Calculated properties

Q: What does r2SCAN give for Co3Fe8 (C2/m)?
A: The mass density is 8.19 g cm⁻³, the ΔE vs. competing phases is 1 meV/atom, the cohesive energy is 4.82 eV atom⁻¹ and the density of states at the Fermi energy is 0.31 per eV per atom.

Task: estimate the r²SCAN+rVV10 result for Sn2Sb2Te4S (P-3m1).
Answer: mass density 6.17 g cm⁻³, ΔE vs. competing phases 29 meV/atom and cohesive energy 3.07 eV atom⁻¹

Task: estimate the r²SCAN+rVV10 result for BeHCl (C2/m).
Answer: mass density 1.62 g cm⁻³ and cohesive energy 3.38 eV atom⁻¹

Task: estimate the r2SCAN result for SrZn2O3 (Immm).
Answer: mass density 5.98 g cm⁻³, ΔE vs. competing phases 32 meV/atom and cohesive energy 4.25 eV atom⁻¹

Task: estimate the r2SCAN result for AuYS2 (P6_3/mmc).
Answer: mass density 5.44 g cm⁻³, ΔE vs. competing phases 48 meV/atom and cohesive energy 4.86 eV atom⁻¹

Q: What does r2SCAN give for Be2ZnTe3 (Cc)?
A: The mass density is 5.27 g cm⁻³, the ΔE vs. competing phases is 10 meV/atom and the cohesive energy is 3.14 eV atom⁻¹.

Q: What does r2SCAN give for Sn6Mn6Y (P6/mmm)?
A: The mass density is 7.35 g cm⁻³, the ΔE vs. competing phases is 4 meV/atom, the cohesive energy is 3.50 eV atom⁻¹ and the density of states at the Fermi energy is 0.63 per eV per atom.

Q: What does r2SCAN give for GaAgTeSe (Cc)?
A: The mass density is 5.76 g cm⁻³, the ΔE vs. competing phases is 11 meV/atom and the cohesive energy is 3.06 eV atom⁻¹.

Task: estimate the r2SCAN result for Cd5Ag5La2 (Pmmm).
Answer: mass density 8.47 g cm⁻³, ΔE vs. competing phases 8 meV/atom, cohesive energy 2.57 eV atom⁻¹ and density of states at the Fermi energy 0.55 per eV per atom

Q: What does r2SCAN give for ZnAuLi2 (F-43m)?
A: The mass density is 7.85 g cm⁻³, the ΔE vs. competing phases is -31 meV/atom, the cohesive energy is 2.45 eV atom⁻¹ and the density of states at the Fermi energy is 0.31 per eV per atom.

Q: What does r²SCAN+rVV10 give for HfSe2S (P-1)?
A: The mass density is 6.86 g cm⁻³ and the cohesive energy is 5.06 eV atom⁻¹.

Q: What does vdW-DF-cx give for InBiSeS2 (P2_1/m)?
A: The mass density is 5.97 g cm⁻³ and the ΔE vs. competing phases is 41 meV/atom.

Task: estimate the r²SCAN+U result for Ru2Ba3O9 (C2/c).
Answer: mass density 6.22 g cm⁻³ and ΔE vs. competing phases 7 meV/atom

Q: What does r2SCAN give for MoIn6O12 (R-3)?
A: The mass density is 6.94 g cm⁻³, the ΔE vs. competing phases is 32 meV/atom and the cohesive energy is 4.72 eV atom⁻¹.

Task: estimate the r2SCAN result for Pd8InGe2 (Immm).
Answer: mass density 10.77 g cm⁻³, ΔE vs. competing phases 33 meV/atom, cohesive energy 4.37 eV atom⁻¹ and density of states at the Fermi energy 0.31 per eV per atom

Task: estimate the r²SCAN+rVV10 result for chalcopyrite-type BeSiP2.
Answer: mass density 2.48 g cm⁻³, ΔE vs. competing phases -154 meV/atom and cohesive energy 4.41 eV atom⁻¹